Simulation summary

(110) SnPtSc surface [F4̄3m], 11.2 Å thick by DFT-r2SCAN -> surface energy 1.33 J/m²
MgBaK₂P₂O₈ [P3̄m1], Sn_{P} center, site fraction 1/6 by DFT-r2SCAN -> lattice constant a 5.529 Å, lattice constant c 7.267 Å, mean distance from the doped site to its 4 nearest neighbours 1.937 Å, change in volume per atom 4.506 %
beta-gallium monosulfide [P6₃/mmc] by GW (G0W0@r2SCAN) -> calculated widest gap near the Fermi level 2.616 eV, calculated gap between filled and empty levels 2.616 eV [experimental value: band gap = 2.59 eV (hexagonal, indirect)]
RhBr₃ (rhodium bromide) [C2/m], freestanding sheet, 4L by rVV10 -> electron affinity 5.07 eV